At the PBE level, tantalum diarsenide (TaAs2) (space group I4/mmm, tetragonal) shows a theoretical VBM–CBM gap of 0.00 eV.
At the PW91 level, ZnLi2 (space group R3m, rhombohedral) (lattice parameters set to Li2Ag values) shows a theoretical VBM–CBM gap of 0.00 eV.